DD-r²SCAN run on wurtzite aluminum nitride, oxygen–titanium defect pair (O_N–Ti_Al), most stable geometry for each charge state (remark: not checked against measurements) finished: relaxation volume (charge state +1, electron reservoir at the VBM) = 3.5 Å^3, trace of the relaxation volume tensor for q = +1, EF at the CBM = 10.5 Å^3, ∂E^f/∂ε_biax, (001) plane, tensile ε > 0, q = +1, EF = VBM = -45 meV/%, minimum ∂E_form/∂ε over orientations, uniaxial tension along [100] with lateral relaxation, charge state +1, Fermi level at Ev = -20 meV/%, upper limit over orientations of the formation energy vs. tensile strain slope, uniaxial stress along [100], charge +1, Fermi energy at the valence band edge = -8 meV/%
DFT (r2SCAN) run on alpha-gallium(III) nitride, arsenic–lithium defect pair (As_N–Li_Ga), most stable geometry for each charge state (remark: not checked against measurements) finished: relaxation volume (charge state -2, electron reservoir at the VBM) = 15.8 Å^3, trace of the relaxation volume tensor for q = -2, EF at the CBM = 4.4 Å^3, ∂E^f/∂ε_biax, (001) plane, tensile ε > 0, q = -2, EF = VBM = -266 meV/%, dE^f/dε under [100] uniaxial tension, charge state -2, EF = EV = -90 meV/%
hybrid DFT (HSE06) run on corundum (aluminum oxide), lanthanum–vacancy defect pair (La_Al–v_O), most stable geometry for each charge state (remark: not checked against measurements) finished: relaxation volume (charge state +1, electron reservoir at the VBM) = 13.9 Å^3, trace of the relaxation volume tensor for q = +1, EF at the CBM = 22.1 Å^3
DFT (r2SCAN) run on monoclinic hafnia [P2_1/c], lanthanum–vacancy defect pair (La_Hf–v_O), most stable geometry for each charge state (remark: not checked against measurements) finished: relaxation volume (charge state -1, electron reservoir at the VBM) = 9.9 Å^3, trace of the relaxation volume tensor for q = -1, EF at the CBM = 9.0 Å^3, ∂E^f/∂ε_biax, (001) plane, tensile ε > 0, q = -1, EF = VBM = -197 meV/%, dE^f/dε under [100] uniaxial tension, charge state -1, EF = EV = -87 meV/%
DD-r²SCAN run on c-silicon, zinc–cobalt defect pair (Zn_Si–Co_i), most stable geometry for each charge state finished: relaxation volume (charge state -1, electron reservoir at the VBM) = 3.3 Å^3, trace of the relaxation volume tensor for q = -1, EF at the CBM = 6.1 Å^3, ∂E^f/∂ε_biax, (001) plane, tensile ε > 0, q = -1, EF = VBM = -26 meV/%, minimum ∂E_form/∂ε over orientations, uniaxial tension along [110] with lateral relaxation, charge state -1, Fermi level at Ev = -21 meV/%, upper limit over orientations of the formation energy vs. tensile strain slope, uniaxial stress along [110], charge -1, Fermi energy at the valence band edge = -4 meV/%